First-principles data

Formula, Case, Theory, Remark, Reaction energy (from the separated reactants to the separated products) [eV]
"hydroxylated monoclinic HfO2(-111), with 2.3 terminal OH and 2.3 bridging OH per nm²", "reaction O-H* + MoF6 → O-MoF5* + HF (with that O pulled off the surface), 1.31 nm² cell", r2SCAN+rVV10, not checked against measurements, -2.78